stannite Cu2HgSnTe4, element: Cu | r2SCAN meta-GGA | lowest r2SCAN phonon frequency among zone-center optical and cell-doubling modes: 28 1/cm
trigonal KAu3S2 (space group P-3m1), element: K | r2SCAN meta-GGA | lowest r2SCAN phonon frequency among zone-center optical and cell-doubling modes: 13 1/cm
rhombohedral AgCdBr3 (space group R3c), element: Ag | r2SCAN meta-GGA | lowest r2SCAN phonon frequency among zone-center optical and cell-doubling modes: 25 1/cm
NaAcTe2 (space group R-3m), element: Na | r2SCAN meta-GGA | lowest r2SCAN phonon frequency among zone-center optical and cell-doubling modes: 24 1/cm